Computed values

Co3 Ga1, thin film exposing the (100) face, ~7 Å thick, outermost Ga replaced by In
functional: DFT (PBEsol)
density of states within about 0.2 eV of the Fermi level: 1.298 states/eV per atom
spin polarisation near the Fermi level: -66.51 %
largest spin moment on one atom: 1.786 μB

Cu3Al [P3m1]
functional: rev-vdW-DF2
density of states within about 0.2 eV of the Fermi level: 0.315 states/eV per atom

Mg4 Sn3 Zn1(110) [No. 123], film thickness 9.1 Å
functional: DFT (r2SCAN)
remark: doubtful
density of states within about 0.2 eV of the Fermi level: 0.246 states/eV per atom

Ge1 Hf2(100) [No. 140], film thickness 9.8 Å
functional: DFT (PBEsol)
density of states within about 0.2 eV of the Fermi level: 0.700 states/eV per atom

Ag2 Ca1 Zn2(100) [No. 139], film thickness 6.3 Å
functional: DFT (PBEsol)
density of states within about 0.2 eV of the Fermi level: 0.389 states/eV per atom

B1 Mn2 Rh6(111) [No. 225], film thickness 4.5 Å
functional: DFT (r2SCAN)
density of states within about 0.2 eV of the Fermi level: 1.214 states/eV per atom
spin polarisation near the Fermi level: 3.61 %
largest spin moment on one atom: 4.274 μB

Zr3GaN [Cmcm]
functional: vdW-DF3-opt2
density of states within about 0.2 eV of the Fermi level: 0.625 states/eV per atom

Au1 Bi1 In1 Ni3(11-20) [No. 156], film thickness 4.4 Å
functional: DFT (r2SCAN)
density of states within about 0.2 eV of the Fermi level: 0.849 states/eV per atom